DFT results

Task: estimate the r²SCAN+rVV10 on rev-vdW-DF2 geometries result for an ordered monolayer of the amine C4H11N (R-NH2 → RNH2*, R = butyl) on (110) face of bare copper (coverage 3.72 molecules nm⁻², 1 per surface cell) (remark: not checked against measurements).
Answer: work function of the uncoated surface 4.55 eV

Task: estimate the r²SCAN+rVV10 on rev-vdW-DF2 geometries result for an ordered monolayer of the phosphonic acid C8H19O3P (R-PO(OH)2 → RPO3H* + H*, R = octyl, H* on a surface anion) on bare RuO₂(110) surface (coverage 2.55 molecules nm⁻², 1 per surface cell) (remark: not checked against measurements; r2SCAN+rVV10's magnetism here may be an artefact).
Answer: work function of the uncoated surface 5.61 eV

Task: estimate the r²SCAN+rVV10 on rev-vdW-DF2 geometries result for an ordered monolayer of the phosphonic acid C10H6F17O3P (R-PO(OH)2 → RPO3H* + ½ H2, R = 1H,1H,2H,2H-perfluorodecyl) on bare Al(111) (2.42 molecules per nm², 1 per cell) (remark: not checked against measurements).
Answer: work function of the uncoated surface 4.18 eV

Q: What does rev-vdW-DF2 give for an ordered monolayer of the thiol C6H6S (R-SH → RS* + ½ H2, R = phenyl) on bare WC(0001), ending in W (coverage 3.9 molecules nm⁻², 2 per surface cell) (remark: not checked against measurements)?
A: The work function of the uncoated surface is 5.12 eV.

Task: estimate the BEEF-vdW on rev-vdW-DF2 geometries result for an ordered monolayer of the carboxylic acid C7H6O2 (R-COOH → RCOO* + ½ H2, R = phenyl) on (0001) face of bare titanium (coverage 4.49 molecules nm⁻², 2 per surface cell) (remark: not checked against measurements; r2SCAN+rVV10's magnetism here may be an artefact).
Answer: work function of the uncoated surface 4.53 eV

Task: estimate the optB88-vdW on rev-vdW-DF2 geometries result for an ordered monolayer of the phosphonic acid C6H2F5O3P (R-PO(OH)2 → RPO3H* + ½ H2, R = pentafluorophenyl) on bare NiAl(110) surface (coverage 4.33 molecules nm⁻², 2 per surface cell) (remark: not checked against measurements; noisy by about 0.05 eV).
Answer: work function of the uncoated surface 4.87 eV

Q: What does BEEF-vdW on rev-vdW-DF2 geometries give for an ordered monolayer of the carboxylic acid C12H24O2 (R-COOH → RCOO* + ½ H2, R = undecyl) on bare Ta(110) (4.35 molecules per nm², 1 per cell) (remark: not checked against measurements)?
A: The work function of the uncoated surface is 5.01 eV.

Q: What does optB88-vdW on rev-vdW-DF2 geometries give for an ordered monolayer of the thiol C4H10S (R-SH → RS* + ½ H2, R = butyl) on clean θ-TaN(0001) (Ta-terminated) (coverage 4.48 molecules nm⁻², 1 per surface cell) (remark: not checked against measurements; noisy by about 0.05 eV)?
A: The work function of the uncoated surface is 5.27 eV.

Task: estimate the BEEF-vdW on rev-vdW-DF2 geometries result for an ordered monolayer of the amine C4H11N (R-NH2 → RNH2*, R = butyl) on (111) face of bare gold (coverage 3.92 molecules nm⁻², 2 per surface cell) (remark: not checked against measurements; without the herringbone reconstruction).
Answer: work function of the uncoated surface 5.39 eV

Task: estimate the r²SCAN+rVV10 on rev-vdW-DF2 geometries result for an ordered monolayer of the carboxylic acid C8H8O2 (R-COOH → RCOO* + ½ H2, R = benzyl) on bare Ir(111) (4.49 molecules per nm², 2 per cell) (remark: not checked against measurements).
Answer: work function of the uncoated surface 5.64 eV

Q: What does optB88-vdW on rev-vdW-DF2 geometries give for an ordered monolayer of the carboxylic acid C7H6O2 (R-COOH → RCOO* + ½ H2, R = phenyl) on bare TiC(100) surface (coverage 3.57 molecules nm⁻², 1 per surface cell) (remark: not checked against measurements; noisy by about 0.05 eV)?
A: The work function of the uncoated surface is 4.70 eV.

Q: What does optB88-vdW on rev-vdW-DF2 geometries give for an ordered monolayer of the carboxylic acid C13H26O2 (R-COOH → RCOO* + ½ H2, R = dodecyl) on (101̄0) face of bare ruthenium (coverage 3.49 molecules nm⁻², 2 per surface cell) (remark: not checked against measurements; noisy by about 0.05 eV)?
A: The work function of the uncoated surface is 5.04 eV.